monoclinic zirconia (#14) by DFT (LDA) → relative total energy (P42/nmc phase taken as zero) -17.20 meV/atom